| Compound | Symmetry | Case | Functional | Result |
|---|---|---|---|---|
| CuFeSb | P4/nmm, #129 | - | G0W0 from PBEsol | inelastic lifetime τ of 2 eV electrons from PBEsol-based G0W0 3.5 fs; electron IMFP at 2 eV from PBEsol-based G0W0 2.1 nm; electron IMFP at 5 eV from PBEsol-based G0W0 1.6 nm; PBEsol+G0W0 quasiparticle lifetime of holes 2 eV below the Fermi level 4.2 fs; hole λ_inel (2 eV, G₀W₀ on PBEsol) 1.0 nm; majority/minority spin ratio of the hot-electron mean free path at 2 eV from one-shot GW on top of PBEsol 6.7 |
| LiNiSn2 | R3m | start: PBEsol | G0W0 from PBEsol | inelastic lifetime τ of 2 eV electrons from PBEsol-based G0W0 10.4 fs; electron IMFP at 2 eV from PBEsol-based G0W0 6.9 nm; PBEsol+G0W0 quasiparticle lifetime of holes 2 eV below the Fermi level 6.1 fs; hole λ_inel (2 eV, G₀W₀ on PBEsol) 0.9 nm; electron IMFP at 5 eV from PBEsol-based G0W0 1.8 nm |
| Ti3Nb | Pmmn | start: PBEsol | G0W0 from PBEsol | inelastic lifetime τ of 2 eV electrons from PBEsol-based G0W0 2.88 fs; electron IMFP at 2 eV from PBEsol-based G0W0 0.9 nm; PBEsol+G0W0 quasiparticle lifetime of holes 2 eV below the Fermi level 2.5 fs; hole λ_inel (2 eV, G₀W₀ on PBEsol) 0.6 nm; electron IMFP at 5 eV from PBEsol-based G0W0 0.4 nm |
| AuSr2N | Cmcm, #63 | start: PBEsol | G0W0 from PBEsol | inelastic lifetime τ of 2 eV electrons from PBEsol-based G0W0 8.8 fs; electron IMFP at 2 eV from PBEsol-based G0W0 2.6 nm; PBEsol+G0W0 quasiparticle lifetime of holes 2 eV below the Fermi level 1.6 fs; hole λ_inel (2 eV, G₀W₀ on PBEsol) 0.5 nm; electron IMFP at 5 eV from PBEsol-based G0W0 0.7 nm |
| CsCl-type OsSi | - | start: PBEsol | G0W0 from PBEsol | inelastic lifetime τ of 2 eV electrons from PBEsol-based G0W0 10.5 fs; electron IMFP at 2 eV from PBEsol-based G0W0 5.4 nm; PBEsol+G0W0 quasiparticle lifetime of holes 2 eV below the Fermi level 19.8 fs; hole λ_inel (2 eV, G₀W₀ on PBEsol) 10.6 nm; electron IMFP at 5 eV from PBEsol-based G0W0 3.6 nm |
| Sc3As2Se | Immm, #71 | start: PBEsol | G0W0 from PBEsol | inelastic lifetime τ of 2 eV electrons from PBEsol-based G0W0 4.3 fs; electron IMFP at 2 eV from PBEsol-based G0W0 0.9 nm; PBEsol+G0W0 quasiparticle lifetime of holes 2 eV below the Fermi level 14.2 fs; hole λ_inel (2 eV, G₀W₀ on PBEsol) 4.8 nm; electron IMFP at 5 eV from PBEsol-based G0W0 0.8 nm |
| SnAlV4 | Cmmm, #65 | start: PBEsol | G0W0 from PBEsol | inelastic lifetime τ of 2 eV electrons from PBEsol-based G0W0 5.8 fs; electron IMFP at 2 eV from PBEsol-based G0W0 1.37 nm; PBEsol+G0W0 quasiparticle lifetime of holes 2 eV below the Fermi level 3.3 fs; hole λ_inel (2 eV, G₀W₀ on PBEsol) 0.9 nm; electron IMFP at 5 eV from PBEsol-based G0W0 0.8 nm |
| Al3NiMg | P4/mmm, #123 | start: PBEsol | G0W0 from PBEsol | inelastic lifetime τ of 2 eV electrons from PBEsol-based G0W0 10.4 fs; electron IMFP at 2 eV from PBEsol-based G0W0 10.1 nm; PBEsol+G0W0 quasiparticle lifetime of holes 2 eV below the Fermi level 6.5 fs; hole λ_inel (2 eV, G₀W₀ on PBEsol) 1.5 nm; electron IMFP at 5 eV from PBEsol-based G0W0 2.7 nm |
| L12 Mn3Sb | Pm-3m, #221 | - | G0W0 from PBEsol | inelastic lifetime τ of 2 eV electrons from PBEsol-based G0W0 1.9 fs; electron IMFP at 2 eV from PBEsol-based G0W0 0.6 nm; electron IMFP at 5 eV from PBEsol-based G0W0 0.8 nm; PBEsol+G0W0 quasiparticle lifetime of holes 2 eV below the Fermi level 2.8 fs; hole λ_inel (2 eV, G₀W₀ on PBEsol) 0.5 nm; majority/minority spin ratio of the hot-electron mean free path at 2 eV from one-shot GW on top of PBEsol 1.83 |
| tetrataenite (NiFe) | - | - | G0W0 from PBEsol | inelastic lifetime τ of 2 eV electrons from PBEsol-based G0W0 2.9 fs; electron IMFP at 2 eV from PBEsol-based G0W0 1.4 nm; electron IMFP at 5 eV from PBEsol-based G0W0 1.3 nm; PBEsol+G0W0 quasiparticle lifetime of holes 2 eV below the Fermi level 2.6 fs; hole λ_inel (2 eV, G₀W₀ on PBEsol) 0.7 nm; majority/minority spin ratio of the hot-electron mean free path at 2 eV from one-shot GW on top of PBEsol 16.6 |
| Ni5Fe | Cmmm, #65 | start: PBEsol | G0W0 from PBEsol | inelastic lifetime τ of 2 eV electrons from PBEsol-based G0W0 3.4 fs; electron IMFP at 2 eV from PBEsol-based G0W0 3.3 nm; PBEsol+G0W0 quasiparticle lifetime of holes 2 eV below the Fermi level 1.9 fs; hole λ_inel (2 eV, G₀W₀ on PBEsol) 0.4 nm; electron IMFP at 5 eV from PBEsol-based G0W0 1.7 nm; majority/minority spin ratio of the hot-electron mean free path at 2 eV from one-shot GW on top of PBEsol 7.8 |
| ZrAl4C4 | P-3m1 | start: PBEsol | G0W0 from PBEsol | inelastic lifetime τ of 2 eV electrons from PBEsol-based G0W0 6.9 fs; electron IMFP at 2 eV from PBEsol-based G0W0 4.4 nm; PBEsol+G0W0 quasiparticle lifetime of holes 2 eV below the Fermi level 4.3 fs; hole λ_inel (2 eV, G₀W₀ on PBEsol) 1.9 nm; electron IMFP at 5 eV from PBEsol-based G0W0 1.8 nm |
| GaCoMn | I4mm, #107 | - | G0W0 from PBEsol | inelastic lifetime τ of 2 eV electrons from PBEsol-based G0W0 3.0 fs; electron IMFP at 2 eV from PBEsol-based G0W0 1.1 nm; electron IMFP at 5 eV from PBEsol-based G0W0 1.1 nm; PBEsol+G0W0 quasiparticle lifetime of holes 2 eV below the Fermi level 4.1 fs; hole λ_inel (2 eV, G₀W₀ on PBEsol) 0.6 nm; majority/minority spin ratio of the hot-electron mean free path at 2 eV from one-shot GW on top of PBEsol 15.9 |
| Hf4Os5Al | P4/mmm | start: PBEsol | G0W0 from PBEsol | inelastic lifetime τ of 2 eV electrons from PBEsol-based G0W0 20.1 fs; electron IMFP at 2 eV from PBEsol-based G0W0 8.4 nm; PBEsol+G0W0 quasiparticle lifetime of holes 2 eV below the Fermi level 10.0 fs; hole λ_inel (2 eV, G₀W₀ on PBEsol) 3.2 nm; electron IMFP at 5 eV from PBEsol-based G0W0 1.5 nm |
| CuAl2-type NiTa2 | I4/mcm, #140 | start: PBEsol | G0W0 from PBEsol | inelastic lifetime τ of 2 eV electrons from PBEsol-based G0W0 5.0 fs; electron IMFP at 2 eV from PBEsol-based G0W0 1.8 nm; PBEsol+G0W0 quasiparticle lifetime of holes 2 eV below the Fermi level 5.1 fs; hole λ_inel (2 eV, G₀W₀ on PBEsol) 1.1 nm; electron IMFP at 5 eV from PBEsol-based G0W0 0.5 nm |
| AlZn3Ti4 | Pmmm, #47 | start: PBEsol | G0W0 from PBEsol | inelastic lifetime τ of 2 eV electrons from PBEsol-based G0W0 3.3 fs; electron IMFP at 2 eV from PBEsol-based G0W0 0.9 nm; PBEsol+G0W0 quasiparticle lifetime of holes 2 eV below the Fermi level 2.7 fs; hole λ_inel (2 eV, G₀W₀ on PBEsol) 1.2 nm; electron IMFP at 5 eV from PBEsol-based G0W0 0.4 nm |